DFT results

Within DFT (LDA), CsTlBr3 in Fm-3m is found to have a volume of 35.9 Å³/atom.